| compound | symmetry | functional | lowest Γ-point phonon frequency excluding acoustic modes (imaginary reported as negative) [1/cm] |
|---|---|---|---|
| LaRu2GeP | I4mm | HSE06 | 118.2 |